| crystal | space group | system | method | remark | classical barrier for electron capture at charge state +1 (configuration-coordinate diagram) [eV] |
|---|---|---|---|---|---|
| HfO2 | Pca21 | Ta on Hf's site, net spin 0 μB at charge +1 and 1 μB at charge 0 | r2SCAN | from an extrapolated curve; such barriers missed their lab check, and real ones can be far lower | 0.02 |